ScPd$_5$Te in P4/mmm, no. 123 by r²SCAN → net magnetization 0.00 Bohr magnetons per atom
Cd2PbAs4 in Pnma by r²SCAN → net magnetization 0.00 Bohr magnetons per atom